Crystal, Space group, Case, Functional, Remark, Result
Cl elimination from adsorbed SiH₃Cl to adsorbed SiH₃ on Si-terminated Mo₃Si(110) already carrying 8.9 Cl/nm², -, 1.35 nm² cell, harmonic transition-state theory on rev-vdW-DF2, "this method missed its lab check on clean surfaces' barriers; the layer rearranges into a higher form than its reference, and a lower one may exist; the saddle has no imaginary mode on a rigid slab; DFT didn't follow the whole path", "log10 of the backward rate constant in s⁻¹ (300 °C, per site at unit coverages) 4.0"
beta-Si3N4, P63/m, "interstitial Ta, net spin 2 μB at charge +1 and 1 μB at charge 0", HISS, such values missed their lab check, vertical emission energy if radiative (electron capture at charge +1) 1.53 eV; vertical photoionization energy (electron release from charge 0) 2.83 eV; vertical emission energy if radiative (hole capture at charge 0) 3.80 eV; vertical photoionization energy (hole release from charge +1) 5.09 eV
quartz (SiO₂), P3₂21, "carbon–germanium defect pair (C_Si–Ge_Si), net spin 1 μB at charge +1 and 0 μB at charge 0", DD-r2SCAN, one vibration describes it poorly; such values missed their lab check, "Huang Rhys factor (charge +1, from the geometry of charge 0) 79; effective phonon energy (charge +1, along the +1/0 configuration coordinate) 28 meV; Huang Rhys factor (charge 0, from the geometry of charge +1) 43; effective phonon energy (charge 0, along the +1/0 configuration coordinate) 70 meV; emission width at 0 K (electron capture at charge +1) 0.54 eV"
"Ru(0001) + 1/4 ML O (hcp hollows, 2×2)", -, "band of the in-plane vibration of H bonded to three Ru (the lower in wavenumber of 2 such; one mode per cell) at the reacting site after the step RuCp2 → C10H9Ru* + H* (RuCp2 dissociates at a C-H bond of a ring), 1.0 nm² cell", r2SCAN+rVV10, such values missed their lab check in r2SCAN+rVV10; the product may have lower forms, harmonic wavenumber 698 cm-1; harmonic wavenumber with D in place of H 493 cm-1
a-GeS₂, -, "one Xe atom, at one cell's bottleneck, in a ring of 12 Ge and 12 S atoms, centred 2.73 Å from the nearest atom of the undisturbed glass, closest contact Xe to S 3.35 Å", r2SCAN+rVV10, "a learned potential made the glass; the top is approximate, as no saddle converged", length of the hop over the barrier 4.1 Å; largest net move of an atom of the glass in the hop over the barrier 1.1 Å; barrier of that single hop from its shallower side (at coarser settings) 0.29 eV; barrier of that single hop from its deeper side (at coarser settings) 0.51 eV
ferroelectric Pca21-phase ZrO₂ with uncompensated V_O (1.56% of O sites), -, "(001) film at 0% biaxial strain, Zr32O63 cell, uniform polarization reversal through the tetragonal structure", LDA, the same calculation in r2SCAN+rVV10 missed its lab check; real films switch at far lower fields, intrinsic coercive field from the path's steepest slope (forward) 11.2 MV/cm; intrinsic coercive field from the path's steepest slope (backward) 10.9 MV/cm
Pt, Fm-3m, "self-supporting film (orientation (111), thickness 0.68 nm), 3 atomic layers, with 7.5 F atoms/nm² adsorbed in an ordered layer on the top face, 300 K, current along [10-1]", PBEsol, not checked against measurements, ballistic conductance per width (Fermi level shifted by -0.2 eV) 13.4 G₀/nm; ballistic conductance per width (Fermi level shifted by -0.1 eV) 13.4 G₀/nm; ballistic conductance per width (Fermi level shifted by +0.1 eV) 12.4 G₀/nm; ballistic conductance per width (Fermi level shifted by +0.2 eV) 11.5 G₀/nm
gaseous Nb(iPr)F4, -, name: tetrafluoro(isopropyl)niobium, binary-encounter-Bethe (BEB) theory on Hartree-Fock orbitals with an ωB97M-V threshold, not checked against measurements, "electron-impact ionization rate coefficient (Maxwellian electrons, kT = 2 eV) 1.2e-16 m³/s; electron-impact ionization rate coefficient (Maxwellian electrons, kT = 3 eV) 1.2e-15 m³/s; electron-impact ionization rate coefficient (Maxwellian electrons, kT = 5 eV) 1e-14 m³/s; electron-impact ionization rate coefficient (Maxwellian electrons, kT = 10 eV) 6.9e-14 m³/s"